When Hf4CB3 [P4/mmm] is calculated with mBEEF, the average volume per atom is 13.3 Å3/atom.